First-principles data

B4 Li2 Nb3 O3 (#164) by GGA-PBE → largest site-resolved magnetic moment 0.23 μB, magnetisation μ0M 0.02 T, Fermi-level spin polarization magnitude 22 %, energetic preference for ferromagnetism over the lowest-lying alternative ordering 0.0 meV per magnetic atom
Fe1 Ge2 Se5 (#20) by r²SCAN → largest site-resolved magnetic moment 3.25 μB, magnetisation μ0M 0.00 T, energetic preference for ferromagnetism over the lowest-lying alternative ordering -177 meV per magnetic atom
lithium nickel sulfide (LiNiS2) (#122) by r²SCAN → largest site-resolved magnetic moment 1.19 μB, magnetisation μ0M 0.00 T
SrFeGe (P21/m) by r²SCAN → largest site-resolved magnetic moment 2.82 μB, magnetisation μ0M 0.00 T, Fermi-level spin polarization magnitude 0.0 %, energetic preference for ferromagnetism over the lowest-lying alternative ordering -76 meV per magnetic atom
cobalt tantalum telluride (Co4Ta5Te6) (#164) by r²SCAN+rVV10 (remark: the magnetic order is undecided) → largest site-resolved magnetic moment 0.61 μB, magnetisation μ0M 0.03 T, Fermi-level spin polarization magnitude 20 %, energetic preference for ferromagnetism over the lowest-lying alternative ordering 0.0 meV per magnetic atom
lanthanum gadolinium arsenide (La2GdAs2) (#164) by r²SCAN → largest site-resolved magnetic moment 7.08 μB, magnetisation μ0M 0.00 T, Fermi-level spin polarization magnitude 0.0 %, energetic preference for ferromagnetism over the lowest-lying alternative ordering -11.1 meV per magnetic atom
iron chromium oxide (FeCrO4) (#119) by r²SCAN+U (remark: the magnetic order is undecided) → largest site-resolved magnetic moment 3.37 μB, magnetisation μ0M 0.33 T, energetic preference for ferromagnetism over the lowest-lying alternative ordering 0.0 meV per magnetic atom
sodium rhenium chloride (Na2ReCl6) (#148) by r²SCAN+rVV10 → largest site-resolved magnetic moment 1.82 μB, magnetisation μ0M 0.00 T, energetic preference for ferromagnetism over the lowest-lying alternative ordering -9.4 meV per magnetic atom